ψ-Au3In2, +1.6% biaxial strain in the (10-10) plane by GGA-PBEsol => density of states within about 0.2 eV of the Fermi level 0.278 states/eV per atom, energy relative to the unstrained cell 0.783 meV/atom, mean in-plane stress, positive in tension 0.705 GPa
Al5 Cu4 Rh1 (C2/m, no. 12) by r2SCAN meta-GGA => density 5.875 g/cm³, mean distance to the nearest neighbour 2.459 Å, lattice constant a 12.08 Å, lattice constant b 4.031 Å, lattice constant c 6.793 Å, β of the conventional cell 122.8 °
Cd2 In1 Na1 S4 (I-42m, no. 121) by r2SCAN meta-GGA => mean electron mass 0.21 m_e
Pt4 S1 (P-42_1c, no. 114) by r2SCAN meta-GGA => energy of formation 0.1 eV/atom
Cr1 Pd3 (I4/mmm, no. 139), -2.4% biaxial strain in the (001) plane by PBEsol+DMFT => largest lasting moment of a d shell in the paramagnet 4.002 μB, largest instantaneous moment of a d shell 4.147 μB
Bi2 Ca1 Na4 (R-3m, no. 166) by PET-MAD-S 1.6 (machine-learned potential) => shear modulus (Hill average) 13.31 GPa, Young's modulus (Hill average) 33.44 GPa, Poisson's ratio (Hill average) 0.256, longitudinal speed of sound in a polycrystal 3.057 km/s, transverse speed of sound in a polycrystal 1.750 km/s, elastic Debye temperature 186.2 K
Mo2 Nb1 O6 Ti1 (R3, no. 146) by GGA-PBEsol (remark: doubtful) => volume 11 Å³/atom
Al4 Ga2 In1 N7 (R3m, no. 160) by rSCAN (remark: doubtful: it includes the strain energy of another functional's geometry) => energy of formation -1.1 eV/atom